Simulation summary

Formula & Space group & Method & Result & expt. \\
\hline
Rb6VCl8 & Fm-3m & r2SCAN+U+rVV10 & spontaneous magnetization 0.066 T & - \\
Ni2Pd8Al & C2/m & r²SCAN & spontaneous magnetization 0.25 T; P(E$_{F}$) -63 % & - \\
La3MgAg & Cmcm & r²SCAN & spontaneous magnetization 0.039 T; P(E$_{F}$) 5 % & - \\
Sc$_{3}$Zn$_{2}$Ga$_{3}$ & Cmcm, no. 63 & r²SCAN & spontaneous magnetization 0.064 T; P(E$_{F}$) 25 % & - \\
Na$_{3}$NpF$_{7}$ & Cm, no. 8 & r2SCAN+U & spontaneous magnetization 0.21 T & - \\
NiFeCrO$_{4}$ & P2$_{1}$, no. 4 & r2SCAN+U & spontaneous magnetization 0.48 T & NiFeCrO4 (spinel, Fd-3m): saturation moment per atom 0.057 μB (4 K) \\
Sc$_{3}$VFe$_{8}$ & R3m, no. 160 & r²SCAN & spontaneous magnetization 0.92 T; P(E$_{F}$) -39 % & - \\
CuCd(SeO$_{3}$)$_{2}$ & P2$_{1}$/c, no. 14 & r2SCAN+U & spontaneous magnetization 0.082 T & - \\
Zr$_{2}$MnFe & P4/mmm, no. 123 & r²SCAN & spontaneous magnetization 0.56 T; P(E$_{F}$) -29 % & - \\
KHgPd2F8 & P-1 & r²SCAN & spontaneous magnetization 0.063 T; P(E$_{F}$) -100 % & - \\
Cs$_{3}$SrAs$_{2}$O$_{6}$ & P$\bar{3}$m1, no. 164 & r²SCAN & spontaneous magnetization 0.043 T; P(E$_{F}$) -100 % & - \\
UTcC$_{2}$ & Pnma, no. 62 & r²SCAN & spontaneous magnetization 0.26 T; P(E$_{F}$) 62 % & - \\